DFT results

the aqueous oxidation of the Si-Ge bond of SiH3-GeH3 (a cluster model of SiGe) by ClO⁻ (3 further explicit waters, etchant at 1 mol/L, one-step oxidation) was studied in LC-ωPBE-D3(BJ)/SMD//B3LYP-D4 (remark: this method missed its lab check; the change with temperature is unreliable; only the oxidant's O transfer was searched, and its Cl transfer may be much faster; ωB97M-V's barriers for Ge and SiGe are far above those from measured etch rates), where its log10(k_Eyring/s⁻¹) per bond at 80 °C with 1 mol/L etchant equals -1.1.
Sn-substituted AlP (F-43m, 3.12% Sn occupancy on the Al site, 7.6×10²⁰ cm⁻³) (non-SOC calculation, ordered array of neutral impurities, host at its undoped r2SCAN lattice constants) was studied in DFT (r2SCAN) (remark: not checked against measurements), where its E_F relative to the CB edge (undoped host, equal number of excess electrons, jellium countercharge) equals 0.353 eV.